Computed values

At the mBEEF level, Ba3La3YO9 [R3] (remark: doubtful: it includes the strain energy of another functional's geometry) shows a mixing enthalpy with respect to R3 Ba₃Y₄O₉ and R3 Ba₃La₄O₉ of 17.08 meV/atom.